Ni3Si (nickel silicide) (Pm-3m, no. 221), randomly distributed Ni vacancies, 5.8 per 100 lattice sites, or 8% of the Ni sites by PBEsol -> D_calc 7.80 g/cm^3, volume dilatation referred to a perfect lattice of as many sites (uncertain by no less than 0.5 percentage points) -1.9 %
the reaction Al(CH3CH(CH2)CH3)2Cl* → Al(CH3CH(CH2)CH3)2* + Cl* on Al/Ir-terminated IrAl(110) by optB88-vdW//rev-vdW-DF2 (remark: the same calculation in rev-vdW-DF2 missed its lab check; an adsorbate has partly split; the saddle has no imaginary mode on a rigid slab; the saddle is mainly another motion than the bond's breaking) -> activation energy from the adsorbed reactant 0.19 eV
isolated Ir adatom at the B-type step (triangular microfacet) on Cu(111) by RPBE (remark: the adatom is metastable, as it's lower once it enters or rearranges the surface) -> energy at the lower step edge relative to the terrace -1.015 eV
dissociative ionization of gaseous Hf(SiH3)Cl3 by electron impact to give HfCl3 + SiH3⁺ + 2 e⁻ by B2GP-PLYP-D3(BJ)//ωB97X-D3(BJ) (remark: not checked against measurements) -> Eth (thermochemical, 0 K) 10.72 eV
reaction Ni(EtCp)* → Ni(cyclo[C(CHCH3)CHCHCHCH])* + H* on Ni/Si-terminated NiSi(111) by harmonic transition-state theory on optB88-vdW//rev-vdW-DF2 (remark: the same calculation in rev-vdW-DF2 missed its lab check on barriers; the barrier may be too low, as DFT didn't follow the whole path) -> lg(k_fwd/s⁻¹) at 200 °C 6.6, lg(k_fwd/s⁻¹) at 300 °C 7.7, lg(k_fwd/s⁻¹) at 400 °C 8.5, log10 of the site-normalized backward rate constant in s⁻¹ at unit coverages, 300 °C 2.2
dried a-SiO2 slab with a free OH coverage of 1.4 nm⁻² and strained Si exposed at the surface, surface O atom (bonded to Si, and to Al of the adsorbate; 0.9 Å below the adsorbate-free surface's top heavy atom) beside reacted AlEt3 (split into C4H10Al (on O) and C2H5 (on Si)), coverage 0.69 per nm² by r2SCAN+rVV10 (remark: one small patch, and a learned potential made the glass; the surface is metastable, as it has a lower form; other products may be lower) -> oxygen–silicon bond length 1.59 angstrom, oxygen–aluminum bond distance to the adsorbate 1.71 angstrom
Fe (Im-3m, no. 229), decohesion at a (110) layer of copper atoms substituting for iron, 4.55 Cu per nm² or 1 per 4 primitive cells of the plane, neutral cell, cut between atomic planes 1.97 Å apart by PBEsol (remark: not checked against measurements) -> change in rigid work of separation per Cu atom relative to the pure crystal -0.68 eV, critical cleavage stress σc for rigid separation 36.6 GPa, relative shift of the maximum traction from the pure-crystal value -9.5 %
TiAl3 intermetallic (I4/mmm, no. 139), W(Ti), rich limits set by the pure elements or spontaneous vacancies, ignoring other compounds by optB86b-vdW on r2SCAN geometries (remark: not checked against measurements) -> solution energy of W under Ti-rich conditions, relative to bulk W 0.73 eV, solution energy of W under Al-rich conditions, relative to bulk W -0.88 eV
tetragonal P42/nmc ZrO2 co-doped with La on 3.12% of cation sites and F on 1.56% of anion sites, stress-free, one quasi-random Zr31LaO63F cell by r2SCAN+rVV10 (remark: not checked against measurements) -> B_VRH 186 GPa, VRH shear modulus 69 GPa
gas-phase reaction Co(acac)(C2H4)2 + H2 → CoH(C2H4)2 + Hacac, acac: acetylacetonato by transition-state theory on r2SCAN-D4//PBE0-D3(BJ) (remark: not checked against measurements; the saddle lies below the separated products; a ground state's spin is unsure; oxidative addition wasn't searched) -> log10 of the pseudo-first-order rate constant in s⁻¹ at 100 Pa of co-reactant and 200 °C -7.2, log10 of the pseudo-first-order rate constant in s⁻¹ at 100 Pa of co-reactant and 300 °C -5.2, log10 of the pseudo-first-order rate constant in s⁻¹ at 100 Pa of co-reactant and 400 °C -3.8
amorphous InGaZnO4 (cooled at 270 K/ps), O atom (bonded to 1 Ga and 2 Zn; 3.54 Å from the defect) at interstitial H (charge -1; as a hydroxyl; nearest metals Zn at 2.4 Å, Zn at 2.4 Å, In at 2.5 Å, Ga at 2.6 Å and In at 2.6 Å) by r²SCAN (remark: such values missed their lab check; a learned potential made the glass; metals trap two of the electrons, and in HSE06 such forms are almost never as stable as charge +1; the sign means little, as η is near 1) -> NQCC C_Q for ¹⁷O 4.52 MHz, electric field gradient asymmetry parameter 0.93
S on a Cu site at the Σ5 (310)[001] symmetric tilt grain boundary of θ-phase CuAl2, one solute atom per 0.91 nm² by r²SCAN (remark: not checked against measurements; the solute relaxes over 1 Å off that site) -> solute segregation energy to the energetically preferred site from a substitutional site in bulk CuAl2 (negative if bound) -0.69 eV